Computed values

compound & space group & functional & result \\
\hline
C19H12CoN4O4 & Cc & r2SCAN+rVV10 & conduction-band mass along the layers 2.9 mₑ; electron effective mass for density of states calculations 2.0 mₑ; N_C (300 K) 6.9e+19 cm^-3; spacing of the two lowest conduction bands in the spin channel of the CBM 0.01 eV; absolute energy difference between the majority- and minority-spin conduction band edges 0.10 eV; hole effective mass 44 mₑ \\
orthorhombic indium fluoride InF & Pbcm & r2SCAN+rVV10 & conduction-band mass along the layers 0.27 mₑ; electron effective mass for density of states calculations 0.99 mₑ; N_C (300 K) 2.5e+19 cm^-3; E_CB2 − E_CB1 0.00 eV; hole effective mass 0.36 mₑ; in-plane m_h* 0.26 mₑ \\
triclinic manganese chloride MnCl3 & P-1 & r2SCAN+U+rVV10 & conduction-band mass along the layers 6.5 mₑ; electron effective mass for density of states calculations 11 mₑ; N_C (300 K) 8.6e+20 cm^-3; spacing of the two lowest conduction bands in the spin channel of the CBM 2.38 eV; hole effective mass 11 mₑ; in-plane m_h* 11 mₑ \\
MgPu2Cl6 & C2/m & r2SCAN+rVV10 & conduction-band mass along the layers 4.5 mₑ; electron effective mass for density of states calculations 5.2 mₑ; N_C (300 K) 3e+20 cm^-3; spacing of the two lowest conduction bands in the spin channel of the CBM 0.00 eV; absolute energy difference between the majority- and minority-spin conduction band edges 0.99 eV; hole effective mass 11 mₑ \\
triclinic cobalt chromium oxide Co5CrO12 & P-1 & r2SCAN+U+rVV10 & conduction-band mass along the layers 12 mₑ; electron effective mass for density of states calculations 18 mₑ; N_C (300 K) 1.8e+21 cm^-3; spacing of the two lowest conduction bands in the spin channel of the CBM 0.24 eV; hole effective mass 3.6 mₑ; in-plane m_h* 2.4 mₑ \\
monoclinic F1 In1 N1 & C2/m & r2SCAN+rVV10 & conduction-band mass along the layers 0.42 mₑ; electron effective mass for density of states calculations 1.5 mₑ; N_C (300 K) 4.6e+19 cm^-3; E_CB2 − E_CB1 0.03 eV; hole effective mass 1.2 mₑ; in-plane m_h* 0.80 mₑ \\
C7H7CeN2O8 & P-1 & r2SCAN+rVV10 & conduction-band mass along the layers 9.8 mₑ; electron effective mass for density of states calculations 7.2 mₑ; N_C (300 K) 4.8e+20 cm^-3; spacing of the two lowest conduction bands in the spin channel of the CBM 0.09 eV; absolute energy difference between the majority- and minority-spin conduction band edges 0.01 eV; density of states effective mass of holes 16 mₑ \\
monoclinic As2 Ba1 F8 & C2/m & r2SCAN+rVV10 & conduction-band mass along the layers 1.7 mₑ; electron effective mass for density of states calculations 3.2 mₑ; N_C (300 K) 1.4e+20 cm^-3; E_CB2 − E_CB1 0.83 eV; hole effective mass 4.1 mₑ; in-plane m_h* 3.5 mₑ \\
SnO & Pbcm & r2SCAN+rVV10 & conduction-band mass along the layers 0.34 mₑ; electron effective mass for density of states calculations 1.0 mₑ; N_C (300 K) 2.6e+19 cm^-3; E_CB2 − E_CB1 0.00 eV; hole effective mass 1.6 mₑ; in-plane m_h* 1.4 mₑ \\
monoclinic F2 Fe1 N1 & C2/m & r2SCAN+U+rVV10 & conduction-band mass along the layers 9.0 mₑ; electron effective mass for density of states calculations 13 mₑ; N_C (300 K) 1.2e+21 cm^-3; spacing of the two lowest conduction bands in the spin channel of the CBM 0.00 eV; absolute energy difference between the majority- and minority-spin conduction band edges 0.07 eV; hole effective mass 17 mₑ \\
NiSbO2Cl & P21/m & r2SCAN+U+rVV10 & conduction-band mass along the layers 12 mₑ; electron effective mass for density of states calculations 9.9 mₑ; N_C (300 K) 7.9e+20 cm^-3; spacing of the two lowest conduction bands in the spin channel of the CBM 0.01 eV; hole effective mass 1.1 mₑ; in-plane m_h* 0.75 mₑ \\
Co(HSeO3)2·2H2O & P21/c & r2SCAN+U+rVV10 & conduction-band mass along the layers 2.2 mₑ; electron effective mass for density of states calculations 1.4 mₑ; N_C (300 K) 4.4e+19 cm^-3; spacing of the two lowest conduction bands in the spin channel of the CBM 0.19 eV; absolute energy difference between the majority- and minority-spin conduction band edges 0.52 eV; hole effective mass 7.7 mₑ \\
Mn5TiO12 & C2/m & r2SCAN+U+rVV10 & conduction-band mass along the layers 1.2 mₑ; electron effective mass for density of states calculations 1.6 mₑ; N_C (300 K) 4.9e+19 cm^-3; spacing of the two lowest conduction bands in the spin channel of the CBM 0.12 eV; absolute energy difference between the majority- and minority-spin conduction band edges 0.68 eV; hole effective mass 4.3 mₑ \\
triclinic NaSCN·2H2O & P-1 & r2SCAN+rVV10 & conduction-band mass along the layers 1.6 mₑ; electron effective mass for density of states calculations 2.6 mₑ; N_C (300 K) 1.1e+20 cm^-3; E_CB2 − E_CB1 0.16 eV; hole effective mass 6.1 mₑ; in-plane m_h* 7.1 mₑ \\
orthorhombic Cl5 Ge2 Rb1 & Cmcm & r2SCAN+rVV10 & conduction-band mass along the layers 0.20 mₑ; electron effective mass for density of states calculations 1.3 mₑ; N_C (300 K) 3.9e+19 cm^-3; E_CB2 − E_CB1 0.00 eV; hole effective mass 0.54 mₑ; in-plane m_h* 0.37 mₑ \\
MgNiCo5O12 & P1 & r2SCAN+U+rVV10 & conduction-band mass along the layers 8.7 mₑ; electron effective mass for density of states calculations 9.4 mₑ; N_C (300 K) 7.2e+20 cm^-3; spacing of the two lowest conduction bands in the spin channel of the CBM 0.09 eV; hole effective mass 6.2 mₑ; in-plane m_h* 4.3 mₑ \\
monoclinic H1 In1 S1 & C2/m & r2SCAN+rVV10 & conduction-band mass along the layers 0.26 mₑ; electron effective mass for density of states calculations 0.39 mₑ; N_C (300 K) 6.2e+18 cm^-3; E_CB2 − E_CB1 1.53 eV; hole effective mass 2.7 mₑ; in-plane m_h* 5.5 mₑ \\
monoclinic CaB5O8(OH)·H2O & P21/c & r2SCAN+rVV10 & conduction-band mass along the layers 0.68 mₑ; electron effective mass for density of states calculations 0.73 mₑ; N_C (300 K) 1.6e+19 cm^-3; E_CB2 − E_CB1 0.02 eV; hole effective mass 6.7 mₑ; in-plane m_h* 6.7 mₑ \\
monoclinic C8H5CuN2O2 & P21/c & r2SCAN+rVV10 & conduction-band mass along the layers 1.3 mₑ; electron effective mass for density of states calculations 2.1 mₑ; N_C (300 K) 7.7e+19 cm^-3; E_CB2 − E_CB1 0.00 eV; hole effective mass 21 mₑ; in-plane m_h* 14 mₑ \\
triclinic Cl1 Re3 Se4 & P-1 & r2SCAN+rVV10 & conduction-band mass along the layers 1.4 mₑ; electron effective mass for density of states calculations 1.9 mₑ; N_C (300 K) 6.8e+19 cm^-3; E_CB2 − E_CB1 0.35 eV; hole effective mass 0.98 mₑ; in-plane m_h* 0.99 mₑ \\
RbSnF3 & Pmmn & r2SCAN+rVV10 & conduction-band mass along the layers 0.58 mₑ; electron effective mass for density of states calculations 2.8 mₑ; N_C (300 K) 1.2e+20 cm^-3; E_CB2 − E_CB1 0.00 eV; hole effective mass 2.7 mₑ; in-plane m_h* 1.8 mₑ \\
orthorhombic O4 Pt1 S1 & Ibam & r2SCAN+rVV10 & conduction-band mass along the layers 0.44 mₑ; electron effective mass for density of states calculations 1.6 mₑ; N_C (300 K) 5.3e+19 cm^-3; E_CB2 − E_CB1 1.75 eV; hole effective mass 2.5 mₑ; in-plane m_h* 2.1 mₑ \\
SnGe2TeSe2 & Cmc21 & r2SCAN+rVV10 & conduction-band mass along the layers 0.48 mₑ; electron effective mass for density of states calculations 1.9 mₑ; N_C (300 K) 6.4e+19 cm^-3; E_CB2 − E_CB1 0.00 eV; hole effective mass 0.14 mₑ; in-plane m_h* 0.096 mₑ \\
LiPdCl4 & P21/c & r2SCAN+rVV10 & conduction-band mass along the layers 8.8 mₑ; electron effective mass for density of states calculations 11 mₑ; N_C (300 K) 9.6e+20 cm^-3; spacing of the two lowest conduction bands in the spin channel of the CBM 0.00 eV; hole effective mass 20 mₑ; in-plane m_h* 16 mₑ \\
monoclinic C6H12MnN8O2 & C2/c & r2SCAN+rVV10 & conduction-band mass along the layers 3.8 mₑ; electron effective mass for density of states calculations 5.7 mₑ; N_C (300 K) 3.4e+20 cm^-3; spacing of the two lowest conduction bands in the spin channel of the CBM 0.16 eV; hole effective mass 4.6 mₑ; in-plane m_h* 3.1 mₑ \\
CaPbI4 & C2/m & r2SCAN+rVV10 & conduction-band mass along the layers 0.35 mₑ; electron effective mass for density of states calculations 0.61 mₑ; N_C (300 K) 1.2e+19 cm^-3; E_CB2 − E_CB1 0.61 eV; hole effective mass 0.87 mₑ; in-plane m_h* 0.80 mₑ \\
orthorhombic rubidium copper aluminum phosphide Rb2CuAlP2 & Ibam & r2SCAN+rVV10 & conduction-band mass along the layers 0.25 mₑ; electron effective mass for density of states calculations 0.46 mₑ; N_C (300 K) 7.7e+18 cm^-3; E_CB2 − E_CB1 0.34 eV; hole effective mass 0.63 mₑ; in-plane m_h* 0.42 mₑ \\
monoclinic UH8C14O6 & C2/m & r2SCAN+rVV10 & conduction-band mass along the layers 18 mₑ; electron effective mass for density of states calculations 23 mₑ; N_C (300 K) 2.7e+21 cm^-3; E_CB2 − E_CB1 0.00 eV; hole effective mass 4.2 mₑ; in-plane m_h* 3.4 mₑ \\
TlSO2Br & Pmmn & r2SCAN+rVV10 & conduction-band mass along the layers 0.64 mₑ; electron effective mass for density of states calculations 3.4 mₑ; N_C (300 K) 1.6e+20 cm^-3; E_CB2 − E_CB1 0.00 eV; hole effective mass 0.65 mₑ; in-plane m_h* 0.51 mₑ \\
monoclinic lead vanadium oxide PbV2O6 & C2/m & r2SCAN+rVV10 & conduction-band mass along the layers 6.7 mₑ; electron effective mass for density of states calculations 15 mₑ; N_C (300 K) 1.5e+21 cm^-3; E_CB2 − E_CB1 0.00 eV; hole effective mass 4.3 mₑ; in-plane m_h* 3.9 mₑ \\
Bi2SeSI2 & Pm & r2SCAN+rVV10 & conduction-band mass along the layers 0.22 mₑ; electron effective mass for density of states calculations 0.38 mₑ; N_C (300 K) 5.9e+18 cm^-3; E_CB2 − E_CB1 0.71 eV; hole effective mass 1.5 mₑ; in-plane m_h* 1.5 mₑ \\
monoclinic Ir1 Sb1 Se4 & C2/m & r2SCAN+rVV10 & conduction-band mass along the layers 0.63 mₑ; electron effective mass for density of states calculations 0.97 mₑ; N_C (300 K) 2.4e+19 cm^-3; E_CB2 − E_CB1 0.71 eV; hole effective mass 0.54 mₑ; in-plane m_h* 1.7 mₑ \\